| formula | symmetry | system | functional | result |
|---|---|---|---|---|
| Hg2CdZnS4 | I-42m | - | DFT-HSE06 | formation energy -0.55 eV/atom |
| Zn8HfSn15O40 | Cm | - | r2SCANh | calculated band gap with spin-orbit coupling 2.76 eV; density 6.25 g/cm³; energy above competing phases 88 meV/atom |
| GaAlAsP | R3m | - | DFT-r2SCAN | calculated band gap 1.63 eV |
| InN (indium nitride) | - | interstitial Na atom | DFT-r2SCAN | binding energy of one added Na atom -1.40 eV; voltage for one added Na atom -1.40 V; volume that one added Na atom takes up 12.8 Å³; change of the cell's net moment with one Na atom added 0.00 μB |